Calculated properties

At the DFT-PBEsol level, MgAu2SnTe4 in I-4, #82 (remark: without LO-TO splitting) shows a maximum zone-center phonon frequency (no LO-TO splitting) of 241 cm-1.